Calculated properties

Crystal & Symmetry & System & Functional & Unit-cell parameter a [Å] & Lattice constant b [Å] & Cell length c [Å] & Average of the 6 shortest interatomic distances from the doping site [Å] & ΔV/V (per-atom volumes) [%] \\
\hline
GdH$_2$O$_2$Cl & No. 11 & Zr$_{\mathrm{Gd}}$, 1 in 4 & PBEsol & 6.177 & 3.612 & 6.487 & 2.227 & -1.608 \\